At the PBEsol level, the (110) surface of tetragonal Fe2CoNi in P4/mmm, tetragonal (6.1 Å film) shows a surface energy of 2.31 J/m2.

According to PBEsol, the (100) surface of rutile iridium(IV) oxide (11.2 Å film) has a surface energy of 2.26 J/m2.

According to r2SCAN, the (11-20) surface of hexagonal niobium monophosphide in P-6m2, hexagonal (8.2 Å film) has a surface energy of 2.46 J/m2.

According to r2SCAN, the (11-20) surface of CuPt-ordered In0.5Al0.5P (8.1 Å film) (remark: doubtful: it includes the strain energy of another functional's geometry) has a surface energy of 0.81 J/m2.

At the WC level, the (110) surface of cubic zirconium(III) nitride (11.2 Å film) (remark: doubtful: it includes the strain energy of another functional's geometry) shows a surface energy of 2.88 J/m2.

At the MACE-MPA-0 (machine-learned potential) level, the (10-10) surface of trigonal MnZnTe2 in P-3m1, trigonal (3.6 Å film) shows a surface energy of 0.28 J/m2.

At the PBEsol level, the (001) surface of Ni in Fm-3m (10.4 Å film) shows a surface energy of 2.61 J/m2. When Ni (Fm-3m) is measured, the mean surface energy is 1.94 J/m² (at melting point, in vacuum, zero creep).

At the PBEsol level, the (11-20) surface of AgBiS2 in R-3m (4.1 Å film) shows a surface energy of 0.18 J/m2.

At the PET-MAD-S 1.6 (machine-learned potential) level, the (11-20) surface of rhombohedral InAlNSb in R3m, rhombohedral (7.9 Å film) shows a surface energy of 0.32 J/m2.

At the PBE level, the (010) surface of YAlGe in Cmcm (20.6 Å film) (remark: doubtful: it includes the strain energy of another functional's geometry) shows a surface energy of 1.25 J/m2.

At the LDA level, the (010) surface of monoclinic ordered In0.5Al0.5P0.25As0.75 in Cm, monoclinic (10.2 Å film) shows a surface energy of 0.74 J/m2.

At the PBE level, the (10-10) surface of rhombohedral NiMn in R-3m, rhombohedral (6.3 Å film) (remark: doubtful: it includes the strain energy of another functional's geometry) shows a surface energy of 3.09 J/m2.

According to r2SCAN, the (100) surface of SrCl2 in Pnnm (13.2 Å film) has a surface energy of 0.29 J/m2.

At the MACE-MPA-0+D3(BJ) (machine-learned potential) level, the (11-20) surface of rhombohedral zinc zirconate in R3c, rhombohedral (7.9 Å film) shows a surface energy of 1.32 J/m2.

At the MACE-MPA-0 (machine-learned potential) level, the (010) surface of ScCoSi in Pnma (4.0 Å film) shows a surface energy of 1.77 J/m2.

At the SevenNet-l3i5 (machine-learned potential) level, the (100) surface of tetragonal Co2NiSi6 in I4/mmm, tetragonal (5.6 Å film) shows a surface energy of 1.56 J/m2.

At the MACE-MPA-0 (machine-learned potential) level, the (111) surface of face-centered cubic elemental ruthenium (17.6 Å film) shows a surface energy of 2.31 J/m2.

According to PBEsol, the (10-10) surface of 6H-zinc monosulfide in P63mc, hexagonal (4.4 Å film) has a surface energy of 0.89 J/m2.

At the PBE level, the (001) surface of monoclinic NiCu4 in C2/m, monoclinic (16.3 Å film) shows a surface energy of 1.51 J/m2.

According to WC, the (11-20) surface of NiAs-type CrTe in P63/mmc (6.2 Å film) (remark: doubtful: it includes the strain energy of another functional's geometry) has a surface energy of 0.70 J/m2.

At the PW91 level, the (0001) surface of quartz (silicon(IV) oxide) in P3221, trigonal (7.3 Å film) (remark: doubtful: it includes the strain energy of another functional's geometry) shows a surface energy of 2.22 J/m2. As measured, SiO2 (quartz, P3121) has a mean surface energy of 0.78 J/m² (powder).

According to PET-OMat-S (machine-learned potential), the (001) surface of cubic indium metal in Im-3m, cubic (9.3 Å film) has a surface energy of 0.37 J/m2. In experiments on In (I4/mmm), the mean surface energy is 0.674 J/m² (high temperature, near melting point).

At the MACE-MPA-0 (machine-learned potential) level, the (100) surface of orthorhombic Ru2NiAl3 in Cmmm, orthorhombic (4.1 Å film) shows a surface energy of 2.16 J/m2.

At the PET-OMat-S (machine-learned potential) level, the (0001) surface of A-type lanthanum sesquioxide (12.1 Å film) shows a surface energy of 0.65 J/m2.